First-principles data

Task: estimate the r²SCAN, from the optical spectrum result for Li7Sn2 [Cmmm].
Answer: plasma energy of the free electrons 2.49 eV

Task: estimate the r²SCAN, from the optical spectrum result for Zr5In2C3 [R-3m].
Answer: plasma energy of the free electrons 3.56 eV

Q: What does r²SCAN+rVV10, from the optical spectrum give for RbCd4Bi2As [R-3m]?
A: The plasma energy of the free electrons is 1.65 eV.

Task: estimate the r²SCAN+rVV10, from the optical spectrum result for In4Sn [P3m1].
Answer: plasma energy of the free electrons 8.82 eV

Task: estimate the r²SCAN, from the optical spectrum result for BaTaO3 [Pm-3m] (wavelength: 496, thickness: 200).
Answer: plasma energy of the free electrons 4.84 eV

Q: What does PBEsol, from the optical spectrum give for LiSrTl [P6_3/mmc] (wavelength: 300, thickness: 10)?
A: The plasma energy of the free electrons is 3.44 eV.

Q: What does r²SCAN, from the optical spectrum give for MgPtSi [Pnma]?
A: The plasma energy of the free electrons is 4.81 eV.

Q: What does r²SCAN, from the optical spectrum give for MgIrPt6 [Fm-3m]?
A: The plasma energy of the free electrons is 6.88 eV.

Task: estimate the PBEsol, from the optical spectrum result for CaY2C6 [I4/mmm] (wavelength: 532, thickness: 10).
Answer: plasma energy of the free electrons 5.02 eV

Q: What does r²SCAN, from the optical spectrum give for BaZn13 [Fm-3c]?
A: The plasma energy of the free electrons is 3.56 eV.

Task: estimate the r²SCAN, from the optical spectrum result for PtCu4Zn2 [Immm].
Answer: plasma energy of the free electrons 7.53 eV

Q: What does r²SCAN+rVV10, from the optical spectrum give for BaPtBi [P6_3/mmc]?
A: The plasma energy of the free electrons is 3.85 eV.

Task: estimate the r²SCAN+rVV10, from the optical spectrum result for CaAuZn [Pnma].
Answer: plasma energy of the free electrons 5.00 eV

Task: estimate the r²SCAN+rVV10, from the optical spectrum result for Hg2InNbF6 [R3].
Answer: plasma energy of the free electrons 2.92 eV

Task: estimate the r²SCAN, from the optical spectrum result for Sc2Os6C [Fm-3m] (wavelength: 633, thickness: 10).
Answer: plasma energy of the free electrons 4.65 eV

Q: What does r²SCAN, from the optical spectrum give for AuIr2S4 [P2/m]?
A: The plasma energy of the free electrons is 2.05 eV.

Q: What does r²SCAN+rVV10, from the optical spectrum give for BaNbS3 [P63/mmc]?
A: The plasma energy of the free electrons is 2.24 eV.

Task: estimate the PBEsol, from the optical spectrum result for Pd3Pt2ZnSe [Pmm2] (wavelength: 633, thickness: 10).
Answer: plasma energy of the free electrons 2.18 eV

Q: What does r²SCAN, from the optical spectrum give for PtIn2 [Fm-3m]?
A: The plasma energy of the free electrons is 7.96 eV.

Task: estimate the r²SCAN, from the optical spectrum result for BiSb2Te [P-3m1].
Answer: plasma energy of the free electrons 2.60 eV

Q: What does r²SCAN+rVV10, from the optical spectrum give for BaMg2IrH8 [P-3m1]?
A: The plasma energy of the free electrons is 3.20 eV.

Q: What does r²SCAN, from the optical spectrum give for MgNiIn2 [Cmcm]?
A: The plasma energy of the free electrons is 5.51 eV.

Q: What does PBE, from the optical spectrum give for SrSn2Bi [P4/mmm] (wavelength: 633, thickness: 10)?
A: The plasma energy of the free electrons is 6.57 eV.

Q: What does r²SCAN, from the optical spectrum give for Na4Bi2Te [I4/mmm]?
A: The plasma energy of the free electrons is 5.19 eV.